Simulation summary

Task: estimate the WC result for natroxalate (CNaO2) (under uniaxial strain of +0.5% in the [010] direction).
Answer: mean electron effective mass 2.87 electron masses

Task: estimate the DFT-PBE result for Ge3Hf3N8 in No. 5.
Answer: hole mass (harmonic mean over directions) 0.895 m_e